First-principles data

* Ag2AuCo (R3m): MACE-MPA-0 (machine-learned potential) formation enthalpy 0.2 eV per atom
* MoTaCN (Pmn21): r2SCAN formation enthalpy -0.6 eV per atom
* RhCu2 (P-62m): PBEsol formation enthalpy 0.2 eV per atom
* Zn5CuPd2 (I4/mmm): MACE-MPA-0 (machine-learned potential) formation enthalpy -0.3 eV per atom
* ScHfN2 (P4/mmm): HSE06 (remark: doubtful: it includes the strain energy of another functional's geometry) formation enthalpy -2.0 eV per atom
* Ti4C2PSe (P-6m2): PBEsol formation enthalpy -1.1 eV per atom
* MoZr2TaP4 (Pmm2): AM05 formation enthalpy -1.1 eV per atom
* AlB2P2As (I-4m2): r2SCAN+D4 formation enthalpy -0.3 eV per atom
* Lu3Zn2Ga (P4/mmm): r2SCAN formation enthalpy -0.5 eV per atom
* Sr2CrWO6 (I4/m): r2SCAN formation enthalpy -2.8 eV per atom
* ZrTi4NbN6 (P3m1): r2SCAN+SOC (remark: doubtful: it includes the strain energy of another functional's geometry) formation enthalpy -1.8 eV per atom
* HfGa2CdO6 (P-3m1): r2SCAN+D3(BJ) formation enthalpy -2.3 eV per atom